Simulation summary

Calculations on Ca4SnO2 (Pnma) with r²SCAN yield a calculated bandgap of 0.00 eV. With a fit to the RPA's screening (on r2SCAN's bands), we obtain for monoclinic MgCdAlSi<sub>2</sub>N<sub>5</sub> (P2<sub>1</sub>, No. 4) a range-separation parameter of 1.41 Å⁻¹. With r2SCAN+rVV10, we obtain for monoclinic Cs<sub>2</sub>LiMgAsTe (P2<sub>1</sub>/m, No. 11) a bulk modulus B<sub>0</sub> of 22 GPa. With r2SCANh, we obtain for monoclinic PbTi<sub>7</sub>Si<sub>16</sub>O<sub>48</sub> (P2, No. 3) a net spin moment of 0.00 μB per atom.